{"formula": "cubic Y2O3", "sg": "Ia-3", "case": "V migration by the interstitial mechanism, path: the lowest for long-range travel, charge +2", "xc": "HSE06 hybrid DFT", "remark": "the supercell may bias an open shell's anisotropy; not checked against measurements", "lowest principal component of the activation elastic dipole tensor, transition state minus the orientation average of the ground state (positive if the crystal expands) [eV]": -4.2, "ΔP2 (ΔP1 ≤ ΔP2 ≤ ΔP3), principal values of the saddle-point elastic dipole minus the orientation-averaged ground-state dipole, positive = expansive [eV]": 7.2, "largest eigenvalue of ΔPij = Pij(saddle) − ⟨Pij(ground state)⟩ averaged over orientations (positive for lattice expansion) [eV]": 10.4}
{"formula": "cubic Sc2O3", "sg": "Ia-3", "case": "P migration by the interstitial mechanism, path: the lowest for long-range travel, charge -1", "xc": "HSE06 hybrid DFT", "remark": "a rival form or path lies close; not checked against measurements", "lowest principal component of the activation elastic dipole tensor, transition state minus the orientation average of the ground state (positive if the crystal expands) [eV]": -7.5, "ΔP2 (ΔP1 ≤ ΔP2 ≤ ΔP3), principal values of the saddle-point elastic dipole minus the orientation-averaged ground-state dipole, positive = expansive [eV]": 0.1, "largest eigenvalue of ΔPij = Pij(saddle) − ⟨Pij(ground state)⟩ averaged over orientations (positive for lattice expansion) [eV]": 15.4}
{"formula": "CaF2", "sg": "Fm-3m, #225", "case": "Au interstitial migration, path: the lowest for long-range travel, charge +1", "xc": "HSE06 hybrid DFT", "remark": "not checked against measurements", "lowest principal component of the activation elastic dipole tensor, transition state minus the orientation average of the ground state (positive if the crystal expands) [eV]": -2.0, "ΔP2 (ΔP1 ≤ ΔP2 ≤ ΔP3), principal values of the saddle-point elastic dipole minus the orientation-averaged ground-state dipole, positive = expansive [eV]": 8.2, "largest eigenvalue of ΔPij = Pij(saddle) − ⟨Pij(ground state)⟩ averaged over orientations (positive for lattice expansion) [eV]": 9.7}
{"formula": "zinc-blende InP", "sg": "F-43m", "case": "Ca migration by the interstitial mechanism, path: the lowest for long-range travel, charge +2", "xc": "r2SCAN meta-GGA", "remark": "a rival form or path lies close; this method missed its lab check", "lowest principal component of the activation elastic dipole tensor, transition state minus the orientation average of the ground state (positive if the crystal expands) [eV]": -5.9, "ΔP2 (ΔP1 ≤ ΔP2 ≤ ΔP3), principal values of the saddle-point elastic dipole minus the orientation-averaged ground-state dipole, positive = expansive [eV]": 4.9, "largest eigenvalue of ΔPij = Pij(saddle) − ⟨Pij(ground state)⟩ averaged over orientations (positive for lattice expansion) [eV]": 4.9}
{"formula": "wurtzite BeO", "case": "Au interstitial migration, path: the lowest for long-range travel within one plane, charge +1", "xc": "HSE06 hybrid DFT", "remark": "a rival form or path lies close; not checked against measurements", "lowest principal component of the activation elastic dipole tensor, transition state minus the orientation average of the ground state (positive if the crystal expands) [eV]": -6.6, "ΔP2 (ΔP1 ≤ ΔP2 ≤ ΔP3), principal values of the saddle-point elastic dipole minus the orientation-averaged ground-state dipole, positive = expansive [eV]": 1.3, "largest eigenvalue of ΔPij = Pij(saddle) − ⟨Pij(ground state)⟩ averaged over orientations (positive for lattice expansion) [eV]": 13.1}
{"formula": "3C-GaP", "case": "Be interstitial migration, path: the lowest for long-range travel, charge +2", "xc": "HSE06 hybrid DFT", "remark": "not checked against measurements", "lowest principal component of the activation elastic dipole tensor, transition state minus the orientation average of the ground state (positive if the crystal expands) [eV]": -2.4, "ΔP2 (ΔP1 ≤ ΔP2 ≤ ΔP3), principal values of the saddle-point elastic dipole minus the orientation-averaged ground-state dipole, positive = expansive [eV]": -2.3, "largest eigenvalue of ΔPij = Pij(saddle) − ⟨Pij(ground state)⟩ averaged over orientations (positive for lattice expansion) [eV]": 3.0}